At the N12 level, Ti$_{2}$MoAlC$_{2}$ (P6$_{3}$mc) shows a density of states within about 0.4 eV of the Fermi energy of 0.368 states/eV per atom.

According to r2SCAN+D3(BJ), a neutral missing Hf atom (site 2 of 3) in Hf$_{3}$ZrSe$_{7}$Te (P3m1) (36-atom cell) has a density of states within about 0.4 eV of the Fermi energy of 0.304 states/eV per atom.

According to LDA, Pt substituting for Fe (next to 4 Al and 4 Fe) in Fe3Al (Fm-3m) (16.7% Pt) has a density of states within about 0.4 eV of the Fermi energy of 0.795 states/eV per atom, a spin polarization near the Fermi level of -27.04 %, a total spin moment per cell of 10.5 Bohr magnetons and a largest atomic spin magnetic moment of 2.488 Bohr magnetons.

According to LDA, anti-CdI2-type Ti$_{2}$O (P$\bar{3}$m1) has a density of states within about 0.4 eV of the Fermi energy of 0.428 states/eV per atom.

At the r2SCAN+rVV10 level, a neutral missing Co atom in CoNiCu$_{2}$ (P3m1) (36-atom cell) shows a density of states within about 0.4 eV of the Fermi energy of 0.699 states/eV per atom, a spin polarization near the Fermi level of -59.41 %, a total spin moment per cell of 21.25 Bohr magnetons and a largest atomic spin magnetic moment of 2.032 Bohr magnetons.

According to PBEsol, a neutral missing La atom in LaZnSi (P6$_{3}$/mmc) (24-atom cell) has a density of states within about 0.4 eV of the Fermi energy of 0.555 states/eV per atom.

According to HSE06, S incorporated on the P sublattice (next to 1 Al and 3 Ga) in Ga$_{2}$Al$_{3}$N$_{3}$P$_{2}$ (R3m) (1 in 8) has a density of states within about 0.4 eV of the Fermi energy of 0.069 states/eV per atom.

According to HSE06, a neutral missing Zr atom in ZrNi$_{4}$P$_{2}$ (P4$_{2}$/mnm) (28-atom cell) has a density of states within about 0.4 eV of the Fermi energy of 0.471 states/eV per atom.

At the optB88-vdW level, a neutral Cu vacancy (next to 1 Au and 11 Cu) in AuCu4 (Immm) (35-atom cell) shows a density of states within about 0.4 eV of the Fermi energy of 0.296 states/eV per atom.

According to optB88-vdW, I substituting for S (next to 3 Nb) in NbMoS2Se2 (Imm2) (12.5% I) has a density of states within about 0.4 eV of the Fermi energy of 0.307 states/eV per atom.

According to r2SCAN+SOC, Ta$_{2}$RuCo$_{5}$ (Cmmm) has a density of states within about 0.4 eV of the Fermi energy of 0.926 states/eV per atom.

According to LDA, Ag2SbTe2Se (Cmc21) has a density of states within about 0.4 eV of the Fermi energy of 0.640 states/eV per atom.

At the r2SCAN-L level, Sr$_{2}$PtAuAl$_{12}$ (I4/mmm) shows a density of states within about 0.4 eV of the Fermi energy of 0.246 states/eV per atom and a ΔE$_{mix}$ vs. P4/mmm SrPtAl$_{6}$ and P4/mmm SrAuAl$_{6}$ of -7.142 meV/atom.

At the r2SCAN level, Nb$_{3}$Ru$_{3}$GeSi$_{2}$ (P$\bar{6}$2m) shows a density of states within about 0.4 eV of the Fermi energy of 0.646 states/eV per atom.

At the r2SCAN+D3(BJ) level, neutral Mg on the Sn site in MgSc$_{2}$Sn (P4/mmm) (32-atom cell) shows a density of states within about 0.4 eV of the Fermi energy of 0.883 states/eV per atom.

According to r2SCAN, Mn incorporated on the Cr sublattice (12-fold site) in Cr$_{5}$P$_{4}$ (I4/m) (1 in 15) has a density of states within about 0.4 eV of the Fermi energy of 0.477 states/eV per atom, a spin polarization near the Fermi level of 30.07 %, a total spin moment per cell of 2.815 Bohr magnetons and a largest atomic spin magnetic moment of 2.762 Bohr magnetons.

At the r2SCAN level, Au substituting for Rh in RuRhGa2 (P4/mmm) (1 in 8) shows a density of states within about 0.4 eV of the Fermi energy of 0.300 states/eV per atom.

According to PBEsol, Zr substituting for Hf (site 1 of 3) in Hf5C4N (C2/m) (1 in 15) has a density of states within about 0.4 eV of the Fermi energy of 0.163 states/eV per atom.

According to HSEsol, Sr$_{2}$Pt$_{3}$AuAs$_{4}$ (P$\bar{4}$m2) has a density of states within about 0.4 eV of the Fermi energy of 0.305 states/eV per atom.

At the LDA level, Al incorporated on the vanadium sublattice in V$_{2}$GaC MAX phase (1 in 16) shows a density of states within about 0.4 eV of the Fermi energy of 0.549 states/eV per atom.

At the MS-B86bl level, Se incorporated on the Te sublattice (site 1 of 2) in Sc$_{4}$SbTe$_{3}$ (C2/m) (1 in 18) shows a density of states within about 0.4 eV of the Fermi energy of 0.663 states/eV per atom.

At the r2SCAN level, a neutral missing Sn atom (site 6 of 6) in Sn$_{6}$Ge$_{9}$Si (Cm) (32-atom cell) (remark: doubtful: a label or description may not fit the structure that was computed) shows a density of states within about 0.4 eV of the Fermi energy of 0.202 states/eV per atom.

At the r2SCAN level, a neutral Nb-on-Pd antisite in NbPdGe (P-62m) (27-atom cell) shows a density of states within about 0.4 eV of the Fermi energy of 0.600 states/eV per atom.

At the PBEsol level, Sn substituting for Mg in Mg2ZnGa9 (P4/mmm) (1 in 4) shows a density of states within about 0.4 eV of the Fermi energy of 0.347 states/eV per atom.